* the first intermediate in the aqueous cleavage of the Si-N bond of Si(OH)3-NHSiF3 (a cluster model of silicon nitride) by HF, 3 further explicit waters, etchant at 1 mol/L, associative path; at this point: adduct: ωB97M-V/SMD//B3LYP-D4 Si-N Wiberg bond order (bond to the leaving group) 0.67, intrinsic atomic orbital charge on the central Si 1.89 e, intrinsic atomic orbital charge on the leaving N -1.22 e, Si-F Wiberg bond order (new bond) 0.44
* second intermediate in the aqueous cleavage of the Si-N bond of Si(OH)3-N(SiH3)2 (a cluster model of silicon nitride) by F⁻, 3 further explicit waters, etchant at 1 mol/L, associative path; at this point: adduct: ωB97M-V/SMD//B3LYP-D4 Si-N Wiberg bond order (bond to the leaving group) 0.33, intrinsic atomic orbital charge on the central Si 1.90 e, intrinsic atomic orbital charge on the leaving N -1.11 e, Si-F Wiberg bond order (new bond) 0.53